{"formula": "rhombohedral CaPb2Br6", "sg": "No. 166", "xc": "r2SCAN+rVV10", "electron effective mass mn* (density of states) [mₑ]": 0.63, "electron effective density of states (Nc) at 300 K [cm^-3]": 1.3e+19, "E_CB2 − E_CB1 [eV]": 0.13, "mh [mₑ]": 2.7, "DOS effective mass m*_DOS (holes) [mₑ]": 3.7, "hole effective density of states (Nv) at 300 K [cm^-3]": 1.8e+20}
{"formula": "hexagonal RaGeTeO6", "sg": "No. 188", "xc": "DFT (r2SCAN)", "electron effective mass mn* (density of states) [mₑ]": 0.44, "electron effective density of states (Nc) at 300 K [cm^-3]": 7.4e+18, "E_CB2 − E_CB1 [eV]": 0.61, "mh [mₑ]": 2.3, "DOS effective mass m*_DOS (holes) [mₑ]": 3.7, "hole effective density of states (Nv) at 300 K [cm^-3]": 1.8e+20}
{"formula": "tetragonal FrMg4P3", "sg": "No. 123", "xc": "r2SCAN+rVV10", "electron effective mass mn* (density of states) [mₑ]": 0.35, "electron effective density of states (Nc) at 300 K [cm^-3]": 5.2e+18, "E_CB2 − E_CB1 [eV]": 0.64, "mh [mₑ]": 1.4, "DOS effective mass m*_DOS (holes) [mₑ]": 3.0, "hole effective density of states (Nv) at 300 K [cm^-3]": 1.3e+20}
{"formula": "trigonal ZnS (zinc sulfide)", "sg": "No. 156", "xc": "DFT (r2SCAN)", "electron effective mass mn* (density of states) [mₑ]": 0.20, "electron effective density of states (Nc) at 300 K [cm^-3]": 2.2e+18, "E_CB2 − E_CB1 [eV]": 0.01, "mh [mₑ]": 1.2, "DOS effective mass m*_DOS (holes) [mₑ]": 1.9, "hole effective density of states (Nv) at 300 K [cm^-3]": 6.4e+19, "experiment": "ZnS (phase not stated): hole mass = 0.58 m_e (300 K, zincblende and wurtzite not distinguished)"}